First-principles data

Calculations on Ti substituting for Co at the Σ11 (113)[1-10] symmetric tilt grain boundary in fluorite CoSi2 (1.07 solute atoms/nm²) with RPBE (remark: not checked against measurements) yield a segregation energy relative to the equivalent site in bulk CoSi2 (negative if bound), most stable site of -2.20 eV.